Calculated properties

WC gives GaAlBAs₂P (C2) (remark: doubtful) a mean electron effective mass of 0.39 electron masses.
LDA gives Cu4SiGeS6 (P1) a mean electron effective mass of 0.19 electron masses.
MS1 predicts that FrKScAgCl₆ (F4̄3m) has a mean electron effective mass of 0.59 electron masses.
HSEsol gives ordered Mg₀.₅Zn₀.₅Se (Pmc2₁) a mean electron effective mass of 0.17 electron masses.
r²SCAN predicts that ordered Sn₀.₅Si₀.₅O₂ (P6₃mc) has a mean electron effective mass of 0.51 electron masses.
r²SCAN predicts that RbNaZnS₂ (C2/c) has a mean electron effective mass of 0.29 electron masses.
MS-PBEl gives ordered BaTe₀.₂₅Se₀.₇₅ (Im3̄m) a mean electron effective mass of 0.34 electron masses.
LDA gives Hf4Pt2NiPdGe4 (Cm) (remark: doubtful) a mean electron effective mass of 1.07 electron masses.